DFT results

crystal; system; functional; remark; result
freestanding anatase (I41/amd) TiO2 (101) slab with 2 cation layers; bare; r²SCAN+rVV10; not checked against measurements; spacing between cation layers 1 and 2 (counted from the surface, mean of both faces) 3.485 Å
HfO2 (Pbcn, SG 60) with tellurium at 12.5% of cation sites; stress-free, one quasi-random Hf28Te4O64 cell; r²SCAN; not checked against measurements; energy relative to the polar Pca21 phase 34.4 meV per formula unit